compound  symmetry  case  theory  remark  result
ruthenium  -  substitutional tin  RPBE  the same calculation in PBEsol missed its lab check  relaxation volume 6.4 Å³; slope of the formation energy with tensile biaxial strain in the (001) plane -126 meV/%; slope of the formation energy with tensile strain under uniaxial stress along [100] -47 meV/%
titanium trialuminide  #139  H bound to the Al vacancy, symmetry-distinct Al site of lowest energy, 2 H–Ti and 2 H–Al contacts  r2SCAN  rough, from a coarse k-mesh  relaxation volume -3.4 Å³
rhodium  -  monovacancy, at the lowest point of the migration energy curve  r2SCAN  the same calculation in PBEsol missed its lab check  relaxation volume -4.9 Å³
beta-silicon nitride  -  silicon self-interstitial, lowest formation energy configuration for each q  r2SCAN  the spin is unsure; not checked against measurements  relaxation volume (charge 0) 5.6 Å³; slope of the formation energy with tensile biaxial strain in the (001) plane (charge 0) -153 meV/%; slope of the formation energy with tensile strain under uniaxial stress along [100] (charge 0, minimum over orientations) -143 meV/%; slope of the formation energy with tensile strain under uniaxial stress along [100] (charge 0, maximum over orientations) 55 meV/%
alpha-quartz SiO2  P3221  Y on Si's site, in its lowest form at each charge  HSE06  not checked against measurements  relaxation volume (charge 0) 21.2 Å³
Rh2Si  #62  missing silicon atom  r2SCAN  -  relaxation volume (96-site supercell) -6.0 Å³
rutile tin dioxide  #136  silver dopant on a tin site, lowest formation energy configuration for each q  DD-r2SCAN  not checked against measurements  relaxation volume (charge +1, Fermi level at the valence band top) -3.7 Å³; relaxation volume (charge +1, Fermi level at the conduction band bottom) 4.9 Å³; slope of the formation energy with tensile biaxial strain in the (001) plane (charge +1, Fermi level at the valence band top) 82 meV/%; slope of the formation energy with tensile strain under uniaxial stress along [100] (charge +1, Fermi level at the valence band top) 16 meV/%
wurtzite GaN  P63mc  Co on Ga's site, in its lowest form at each charge  DD-r2SCAN  not checked against measurements  relaxation volume (charge 0) 0.1 Å³; slope of the formation energy with tensile biaxial strain in the (001) plane (charge 0) -4 meV/%; slope of the formation energy with tensile strain under uniaxial stress along [100] (charge 0, minimum over orientations) -6 meV/%; slope of the formation energy with tensile strain under uniaxial stress along [100] (charge 0, maximum over orientations) 7 meV/%
cubic scandium oxide  -  hydrogen-vacancy pair (H_i–v_Sc), lowest formation energy configuration for each q  DD-r2SCAN  the pair may not be bound; not checked against measurements  relaxation volume (charge -4, Fermi level at the valence band top) 15.9 Å³; relaxation volume (charge -4, Fermi level at the conduction band bottom) 10.7 Å³; slope of the formation energy with tensile biaxial strain in the (001) plane (charge -4, Fermi level at the valence band top) -211 meV/%; slope of the formation energy with tensile strain under uniaxial stress along [110] (charge -4, Fermi level at the valence band top, minimum over orientations) -111 meV/%; slope of the formation energy with tensile strain under uniaxial stress along [110] (charge -4, Fermi level at the valence band top, maximum over orientations) -52 meV/%
tantalum  #229  substitutional germanium  PBEsol  this method missed its lab check  relaxation volume -2.7 Å³; slope of the formation energy with tensile biaxial strain in the (110) plane 33 meV/%; slope of the formation energy with tensile strain under uniaxial stress along [100] 9 meV/%
monoclinic HfO2  P21/c  C on O's site next to Mg on Hf's site, in its lowest form at each charge  r2SCAN  not checked against measurements  relaxation volume (charge +1, Fermi level at the valence band top) -0.8 Å³; relaxation volume (charge +1, Fermi level at the conduction band bottom) 0.0 Å³
silicon  -  silver in an interstitial position, at the lowest point of the migration energy curve  HSE06  the same calculation in r2SCAN missed its lab check  relaxation volume (charge +1, Fermi level at the valence band top) 14.4 Å³; relaxation volume (charge +1, Fermi level at the conduction band bottom) 11.6 Å³